Calculations on the reaction (CH3)3CNH2* → CH3C(CH2)(CH3)NH2* + H* on Ru(0001) precovered with 4.9 C2H5 per nm² (1.02 nm² cell) with r²SCAN+rVV10//rev-vdW-DF2 (remark: the same calculation in rev-vdW-DF2 missed its lab check on clean surfaces' barriers; the layer has a lower arrangement that the search missed; the layer rearranges into a higher form than its reference, and a lower one may exist; the search may have missed a lower arrangement of the layer; any barrier to entering the layer is left out) yield an ETS relative to the gas-phase reactant of 0.05 eV. Calculations on the elementary step CH3CH2OH* → CH3CHOH* + H* on PF3-covered Rh(111) with 3.0 preadsorbed PF3 per nm² (supercell area of 1.01 nm²) with RPBE//rev-vdW-DF2 (remark: any barrier to entering the layer is left out) yield an ETS relative to the gas-phase reactant of 0.89 eV. Calculations on the elementary step (CH3)2NNH2* → N(CH3)2* + NH2* over Ir(111) in the presence of 2.9 preadsorbed PF3 species per nm² (supercell area of 1.03 nm²) with RPBE//rev-vdW-DF2 (remark: any barrier to entering the layer is left out) yield an ETS relative to the gas-phase reactant of -0.14 eV. Calculations on the elementary step HCOOH* → COOH* + H* on PF3-covered Mo(110) with 3.6 preadsorbed PF3 per nm² (supercell area of 1.12 nm²) with RPBE//rev-vdW-DF2 (remark: any barrier to entering the layer is left out) yield an ETS relative to the gas-phase reactant of -0.44 eV.